DFT results

## bare (110) face of tungsten, reaction Hf(MeCp)2Me(OMe) → Hf(MeCp)2(OMe)* + Me* (Hf(MeCp)2Me(OMe) = methoxo(methyl)bis(methylcyclopentadienyl)hafnium) at a full inhibitor layer of trimethoxy(propyl)silane (bound by Si(nPr)(OMe)3 → SiC5H13O2* + CH2O* + ½ H2; 2.0 per nm²), in-plane cell area 1.48 nm²
r2SCAN+rVV10 results
remark: an unconfirmed saddle; the inhibitors move aside, over an unknown barrier
Bader charge on the reacting W atom in the transition state: -0.02 e
Bader charge on the reacting Hf atom in the transition state: 2.21 e
Bader charge on the reacting C atom in the transition state: -0.40 e